First-principles data

Task: estimate the GGA-PBEsol result for the band of the symmetric N-C stretch of CH3 bonded to N (mixed with the rock of CH3 bonded to N; 3 modes per cell) at the reacting site after the step N-H* + Hf(NMe2)4 → N-Hf(NMe2)3* + HNMe2 on AlN(10-10), with one NH2 on each top Al and one H on each top N (0.9 nm² cell) (remark: the product may have lower forms).
Answer: intensity-weighted mean harmonic frequency 963 cm⁻¹

Task: estimate the ωB97X-D3(BJ) result for gaseous CoOF⁺ (quartet, cation of: fluorooxocobalt) (remark: a ground state's spin is unsure).
Answer: harmonic wave number ν̃ of vibration 1 of 3 in order of increasing energy 125 cm⁻¹, harmonic wave number ν̃ of vibration 2 of 3 in order of increasing energy 679 cm⁻¹ and harmonic wave number ν̃ of vibration 3 of 3 in order of increasing energy 853 cm⁻¹